| Compound | Space group | System | Method | Remark | Result |
|---|---|---|---|---|---|
| Zr2PdPt3Al2 | P3m1 | - | HSE06 | - | DOS within ~0.2 eV of E_F 0.446 states/eV per atom |
| SnTaNbO6 | Cm | +1% biaxial strain in the (001) plane | SevenNet-l3i5 (machine-learned potential) | without LO-TO splitting | highest Γ-point phonon frequency 793 cm^-1 |
| ZrTa2Nb3 | P4/mmm | - | r2SCAN | - | c-axis resistivity scaling figure of merit (ρ_0λ) 9.410 10⁻¹⁶ Ω m² |
| CaGeTeSe | P2/m | - | PET-MAD-S 1.6 (machine-learned potential) | - | B_0 49 GPa |
| TiAgAl3 | P3m1 | - | HSE06 | without LO-TO splitting | highest Γ-point phonon frequency 340 cm^-1 |
| Li4BaSr3P4 | C2/m | - | LDA | - | directional harmonic mean hole mass ⟨1/m_h*⟩⁻¹ 0.238 m_e; polycrystalline shear modulus in the Voigt-Reuss-Hill approximation 38.47 GPa; VRH Young's modulus 91.99 GPa; highest Γ-point phonon frequency of the simulation cell 430.0 cm^-1; energy of mixing ΔE_mix (reference states: LiBaP and LiSrP, both in space group P63/mmc) 6.050 meV per atom; ν_H 0.196 |
| Zr2SnSSe5 | P3m1 | - | rVV10 | without LO-TO splitting | highest Γ-point phonon frequency 289 cm^-1 |
| CuAgCdGeS2Te2 | C2 | - | r2SCAN | - | average volume per atom 25.5 Å³/atom |
| CoNi2Cd3 | P4/mmm | - | LDA | doubtful: it includes the strain energy of another functional's geometry | formation energy per atom 0.14 eV/atom |
| MnPtF6 | R-3 | +1% uniaxial strain along [11-20] | HSE06 | - | calculated band-gap energy 3.78 eV |
| Zr4Nb3 | I4/mmm | - | PBEsol | - | minimum optical phonon frequency ω_min at the Γ point (imaginary modes negative) 52.35 cm^-1 |
| Na3LuBr6 | R3 | - | PBEsol | - | elastic constant C13 14.23 GPa; elastic constant C33 26.92 GPa; elastic constant C44 8.53 GPa; ν_H 0.330; speed of sound (longitudinal, polycrystalline) 2.672 km/s; polycrystalline transverse sound velocity 1.347 km/s |
| Pd2PtSn | P4/mmm | -4.5% biaxial strain in the (001) plane, other dimensions held | vdW-DF2 | without LO-TO splitting | highest Γ-point phonon frequency 197 cm^-1 |
| Cd2HgZnTe4 | Amm2 | - | PBEsol | - | formation energy per atom -0.31 eV/atom |
| Zn5S3SeTe | R3m | +3% biaxial strain in the (10-10) plane, other dimensions held | LDA | - | E(ε) − E(0) 19.22 meV per atom; avg. in-plane stress (+ = tension) 4.565 GPa |
| Sc2SeTe2 | R-3m | - | HSE06 | - | calculated band-gap energy 0.81 eV |